Calculated properties

r2SCAN+U gives MgMnO₇P₂ [C2, no. 5] a highest phonon frequency of 1228 cm-1, a highest longitudinal phonon frequency at gamma of 1218 cm-1, a mean phonon frequency of 495 cm-1, a Debye temperature of the mean phonon frequency of 950 K, a widest phonon gap of 206 cm-1 and a zero point energy of 92.1 meV/atom.